{"compound": "amorphous InGaO_x (In/Ga = 1/5)", "system": "Ga atom (bonded to 5 O; 2.58 Å from the defect) at interstitial H (charge +1; as a hydroxyl; nearest metals Ga at 2.4 Å, Ga at 2.6 Å, Ga at 2.9 Å, Ga at 2.9 Å and In at 3.1 Å)", "method": "LAK on r2SCAN geometries", "remark": "such values missed their lab check; a learned potential made the glass; includes a lasting rearrangement of the glass", "⁷¹Ga C_Q [MHz]": 21.9}
{"compound": "amorphous GaZnO_x (Ga/Zn = 5/1)", "system": "Ga atom (bonded to 5 O; 3.92 Å from the defect) at an O vacancy (charge +2; the missing O was bonded to 2 Ga and 1 Zn; nearest metals Ga at 2.1 Å, Ga at 2.5 Å, Zn at 2.6 Å, Ga at 2.9 Å and Ga at 3.3 Å)", "method": "LAK on r2SCAN geometries", "remark": "such values missed their lab check; a learned potential made the glass; includes a lasting rearrangement of the glass; the sign means little, as η is near 1", "⁷¹Ga C_Q [MHz]": 7.9}
{"compound": "amorphous 1:4:1 indium-gallium-zinc oxide", "system": "Ga atom (with a share of the trapped electrons; neighbours O at 1.88, 1.89 and 2.01 Å; nearest metal Ga at 2.43 Å; 1.48 Å from the defect) at an O vacancy (charge 0; the missing O was bonded to 3 Ga; nearest metals Ga at 1.5 Å, Ga at 1.6 Å, Ga at 2.6 Å, Ga at 3.5 Å and Zn at 3.5 Å)", "method": "r²SCAN", "remark": "such values missed their lab check; a learned potential made the glass; the sign means little, as η is near 1", "⁷¹Ga C_Q [MHz]": 28.3, "electric field gradient asymmetry parameter": 0.96}
{"compound": "amorphous Ga2O3", "system": "Ga atom (bonded to 4 O at 1.79 to 1.89 Å) (the higher in coupling of 2 such), defect-free, quenched sample 6", "method": "LAK on r2SCAN geometries", "remark": "such values missed their lab check; a learned potential made the glass", "⁷¹Ga C_Q [MHz]": 11.8}
{"compound": "amorphous InGaO_x (In/Ga = 1/2)", "system": "Ga atom (bonded to 4 O; 3.67 Å from the defect) at an O vacancy holding one H (charge -1; as H on metal; the missing O was bonded to 3 Ga; nearest metals Ga at 2.0 Å, Ga at 2.0 Å, Ga at 2.6 Å, In at 3.2 Å and Ga at 3.3 Å)", "method": "LAK on r2SCAN geometries", "remark": "such values missed their lab check; a learned potential made the glass; metals trap two of the electrons, and in HSE06 such forms are almost never as stable as charge +1", "⁷¹Ga C_Q [MHz]": -18.6}